First-principles data

ReKCs4O6 [C2/m, monoclinic]
functional: DFT (r2SCAN)
EFG V_zz (K): -6.95 ×10²¹ V/m²
K quadrupolar asymmetry parameter η_Q: 0.72
K quadrupolar coupling constant C_Q (absolute value): 10.1 MHz
max. NQR freq. (K): 5.49 MHz
EFG V_zz (Re): 2.80 ×10²¹ V/m²
Re quadrupolar asymmetry parameter η_Q: 0.26

Mn2Rh3Ir2 [C2/m]
functional: DFT (r2SCAN)
volume: 14 Å3/atom

BiPtLa3 [Cmcm, orthorhombic]
functional: r²SCAN+rVV10
volume magnetization μ_0M: 0.047 T
spin polarisation at the Fermi level: 12 %

Ni12Hf2P7 [P-6, hexagonal]
functional: DFT (r2SCAN)
reflectivity (450 nm): 41 %
reflectivity (550 nm): 46 %
reflectivity (633 nm): 47 %
reflectivity (650 nm): 48 %

RbNaHfS3 [C2/c]
functional: r²SCAN+rVV10 shifted to the HSE06 gap
direct absorption edge (α = 1 μm⁻¹): 3.25 eV
calculated absorption onset energy minus bandgap: 0.14 eV
direct absorption edge (α = 10 μm⁻¹): 3.56 eV
direct optical absorption coefficient α at λ = 589 nm: 0.00 per μm
limiting efficiency of a 0.5-micrometre-thick solar cell based on the direct absorption spectrum: 2.4 %

Pa2K2Se5 [Cmce, orthorhombic]
functional: r²SCAN+rVV10
selenium 4p band centre (filled states only, valence band top at zero): -3.37 eV

Pt8Pd2Ru [C2/m, monoclinic]
functional: DFT (r2SCAN)
net spin moment: 0.5 μB/atom

GaZnY2 [Fm-3m, cubic]
functional: DFT (r2SCAN)
reflectivity (450 nm): 55 %
reflectivity (550 nm): 56 %
reflectivity (633 nm): 55 %
reflectivity (650 nm): 55 %